Simulation summary

At the r2SCAN + spin-orbit coupling level, AsOF (P2₁, No. 4) shows a valence-band spin-splitting energy of 7 meV, a magnitude of the conduction-band spin splitting of 40 meV and a spin-splitting parameter α of the conduction band of 0.16 eV Å.
According to r²SCAN, Mn3Ga4 (C2/m) has a DOS at E_F of 0.48 per eV per atom.
At the r²SCAN level, Ta₂Pt (Fmmm, No. 69) shows a real permittivity ε′ at 633 nm of 3.6 and an ε″(633 nm) of 28.
At the r²SCAN level, Hf₂TiIn₃ (Cmmm, No. 65) shows a Hf-site V_zz of 13.2 ×10²¹ V/m², an EFG asymmetry (Hf) of 0.10, a magnitude of e²qQ/h at the Hf site of 1076 MHz, a highest nuclear quadrupole resonance frequency of hafnium of 230 MHz, a Ti-site V_zz of 2.40 ×10²¹ V/m² and an EFG asymmetry (Ti) of 0.22.
According to r²SCAN, LaCoNiSi2 (I-4m2) has a calculated band gap of 0.00 eV.
According to r²SCAN, MgRuB₂ (Pnma, No. 62) has a CIE L* of 76, a CIE 1976 a* coordinate of -2, a CIE 1976 b* coordinate of -1 and a C* of 2.
At the r2SCAN+U+rVV10 level, Tl2SrCrCl6 (P-1) shows a Cr-projected spin moment magnitude from a calculation with spin-orbit coupling of 3.44 Bohr magnetons and a net spin magnetisation including spin-orbit coupling of 4.00 μB per formula unit.
At the r²SCAN level, LaPtAu₁₁ (C2/m, No. 12) shows an Au 5d PDOS per atom integrated over occupied states of 9.7 and a barycentre of the filled part of the Au 5d band referenced to the Fermi energy of -4.36 eV.